- CH3NH2* → CH2NH2* + H* on the Si-terminated NbSi2(10-12) surface: RPBE//rev-vdW-DF2 (remark: not checked against measurements; the surface itself rearranges) surface reaction energy ΔE, each adsorbate in its own cell -0.06 eV
- Si32P4O74 supercell representing PSG with Si/P = 8, reaction Si-O + NH3 → Si-NH2 + H-O of one molecule with one Si-O bond, at one 1.6 Å bond picked as typical, with the attacked Si bonded to 4 O, and the leaving O to 2 Si at an angle of 161° to the bond: r²SCAN on r²SCAN+rVV10 geometries (remark: the same calculation in r2SCAN+rVV10 missed its lab check on reaction energies; the glass is a bond-switching model; other bonds change too; the attacked bond doesn't fully break) energy change on reaction, starting from the free gas and the gas-free glass (negative when favoured) 0.97 eV